DFT results

Crystal  Symmetry  System  Theory  Result
monoclinic AsS5Sc6 (010) surface  C2/m  film 16.5 angstroms in thickness  PBEsol  density of states within about 0.2 eV of the Fermi energy 0.461 states/eV per atom
orthorhombic B2CrV  Amm2  vanadium-site Mo (Mo_V), 1-in-7 replacement  r²SCAN-L  density of states within about 0.4 eV of the Fermi energy 0.552 states/eV per atom